First-principles data

aqueous half-reaction [GeCl(OH)3] + 2 H⁺ + 2 e⁻ ⇌ [GeCl(OH)(H2O)2] by DLPNO-CCSD(T)/CBS//B3LYP-D4 plus ωB97M-V/SMD solvation with no outer waters (remark: the same calculation in ωB97M-V/SMD missed its lab check; the method's mean absolute error on like measurements is 0.29 V) => standard reduction potential vs SHE -0.23 V
tetragonal germanium dioxide, Ga_{Ge}–N_{O} center, charge +4, C1 symmetry, atom: the defect's N, with 2 O as neighbours by r²SCAN => on-site force constant (stiffest axis, with all other atoms held) 50.3 eV/Å², on-site force constant (middle axis, with all other atoms held) 46.3 eV/Å², on-site force constant (softest axis, with all other atoms held) 9.40 eV/Å²
BH₂OC(CH₃)(CHC(CH₃)(O))(a) → BHOC(CH₃)(CHC(CH₃)(O))(a) + H(a) on cobalt(0001) by optB88-vdW//rev-vdW-DF2 (remark: the same calculation in rev-vdW-DF2 missed its lab check; a lower, chelated state may have been missed) => activation barrier from the adsorbed reactant 0.21 eV
copper dialuminide (I4/mcm, No. 140), vacancy-mediated La diffusion, on Al's site, paired with a vacancy of Al by RPBE on r²SCAN geometries (remark: not checked against measurements) => solute-vacancy binding energy (positive if they attract) 1.54 eV